With LC-ωPBE-D3(BJ)/SMD//B3LYP-D4, we obtain for the aqueous cleavage of the Ge-Si bond of GeH(OH)2-SiH3 (a cluster model of SiGe) by NH2O⁻ (3 further explicit waters, etchant at 1 mol/L, associative path) (remark: this method missed its lab check) a ΔG of the product complex vs. separated reactants (25 °C) of -12.2 kJ mol⁻¹. With DLPNO-CCSD(T)/CBS//B3LYP-D4 plus ωB97M-V/SMD solvation, we obtain for the Si-Si bond oxidation of SiH₃-SiH₃ (silicon cluster model) by HO₂⁻ in aqueous solution (stepwise oxidation, etchant concentration 1 mol/L, no extra explicit H2O) (remark: this method missed its lab check; with so few waters the separated reactants lie too high, so the etchant seems too reactive) a ΔG of the product complex vs. separated reactants (25 °C) of -529.1 kJ mol⁻¹. Calculations on the aqueous cleavage of the Ge-O bond of Ge(OH)3-OSiH3 (a cluster model of SiGe's oxide) by HF (6 further explicit waters, etchant at 1 mol/L, associative path) with LC-ωPBE-D3(BJ)/SMD//B3LYP-D4 (remark: this method missed its lab check) yield a ΔG of the product complex vs. separated reactants (25 °C) of 29.1 kJ mol⁻¹. With ωB97M-V/SMD//B3LYP-D4, we obtain for the wet-etch step in which aqueous OH⁻ with N(CH₃)₄⁺ cleaves the Ge-Ge bond of GeH(OH)₂-GeH₃ (cluster model of Ge) (associative mechanism, 3 additional explicit waters, preformed etchant complex at 1 mol/L) (remark: this method missed its lab check) a ΔG of the product complex vs. separated reactants (25 °C) of -5.5 kJ mol⁻¹. With r2SCAN-D4/SMD//B3LYP-D4, we obtain for aq. Br₂ oxidation of Zn(OH)(H₂O)₂-SH (Zn-S bond, ZnS cluster model) (stepwise oxidation mechanism, 3 additional explicit waters, etchant concentration 1 mol/L) (remark: this method missed its lab check; includes the metal's uptake of water; the metal may hold too few waters) a ΔG of the product complex vs. separated reactants (25 °C) of -122.6 kJ mol⁻¹. Calculations on the aqueous cleavage of the Al-O bond of [Al(OH)3-OSi(OH)3]⁻ (a cluster model of a silicate of Al) by OH⁻ (3 further explicit waters, etchant at 1 mol/L, hydrolysis) with ωB97M-V/C-PCM//B3LYP-D4 (remark: this method missed its lab check; continuum solvation is poor at so high a charge; includes the metal's uptake of water; the metal may hold too few waters; forms with a further bridge, which can be much lower, were left out) yield a ΔG of the product complex vs. separated reactants (25 °C) of 9.9 kJ mol⁻¹. With PBE0-D3(BJ)/SMD//B3LYP-D4, we obtain for the aqueous cleavage of the Si-N bond of Si(NH2)(OH)2-N(SiH3)2 (a cluster model of silicon nitride) by HF with H3PO4 (3 further explicit waters, etchant at 1 mol/L, its parts already together, associative path) (remark: this method missed its lab check) a ΔG of the product complex vs. separated reactants (25 °C) of -62.9 kJ mol⁻¹. With ωB97M-V/C-PCM//B3LYP-D4, we obtain for hydrolysis of the Si–O bond in SiF₃-OGa(OH)₂(H₂O) (gallium silicate cluster model) by water in aqueous solution (associative mechanism, in pure water, 3 extra water molecules treated explicitly) (remark: this method missed its lab check; includes the metal's uptake of water; the metal may hold too few waters; forms with a further bridge, which can be much lower, were left out) a ΔG of the product complex vs. separated reactants (25 °C) of 4.0 kJ mol⁻¹.